Calculated properties

AuPd4Sb in R-3m; hybrid DFT (HSE06); energy of formation -0.2 eV per atom